Computed values

1. AlGa5N6 [Amm2, orthorhombic], under 1 GPa pressure: GFN1-xTB (tight binding) volume per atom 13.9 Å³ per atom
2. HfPtGe [F-43m, cubic], same cell size and shape as TiPtGe: DFT (LDA) lowest optical-branch frequency at the BZ center (negative for an imaginary mode) 212.0 cm⁻¹, orientationally averaged electronic relative permittivity εr,∞ 15.26, n∞ (orientational average) 3.906, signed birefringence (nε − nω) 0.000